{"formula": "Mg3P2", "sg": "Pn-3m, No. 224", "case": "(111) plane strained biaxially by +1.5%, remaining dimensions unchanged", "xc": "PBE", "calculated electronic band gap [eV]": 0.99, "expt.": "unstrained Mg3P2 (Ia-3): band gap 1.6 eV (approximate value)"}
{"formula": "SiC", "sg": "P63/mmc, No. 194", "xc": "PBEsol0", "calculated electronic band gap [eV]": 2.16, "expt.": "SiC (6H, P63mc): band gap 3.0 eV (298 K)"}